CAM-B3LYP gives Cs₂PdSe₂ [Immm] a calculated min. direct gap of 5.439 eV.